Calculated properties

Si5C3Ge2 [R3m] / PET-OMAD-S (machine-learned potential) / formation energy per atom: 0.11 eV/atom
Co2NiAg [Pmm2] / MACE-MPA-0 (machine-learned potential) / formation energy per atom: 0.31 eV/atom
silver copper germanide Ag₅CuGe₂ [Pm, monoclinic] / PBE+D3(BJ) / formation energy per atom: 0.09 eV/atom
HfTiNb2N4 [P2/m] / PET-OMat-S (machine-learned potential) / formation energy per atom: -1.38 eV/atom
Ga₄Al₃As₆Bi [I4̄m2, tetragonal] / DFT-r2SCAN (remark: doubtful: it includes the strain energy of another functional's geometry) / formation energy per atom: -0.41 eV/atom
hafnium oxide HfO₂ [P4₂/nmc, tetragonal] / DFT-PBEsol / formation energy per atom: -3.64 eV/atom; vs observed: HfO2 (phase not stated): formation enthalpy = -271.5 kcal/mol (298 K)
ordered NbW₀.₅Mo₀.₅Se₄ [Pmm2, orthorhombic] / DFT-r2SCAN (remark: doubtful: it includes the strain energy of another functional's geometry) / formation energy per atom: -0.80 eV/atom
ordered WS₀.₇₅SeTe₀.₂₅ [Cm, monoclinic] / PET-OMAD-S+D3(BJ) (machine-learned potential) / formation energy per atom: -0.66 eV/atom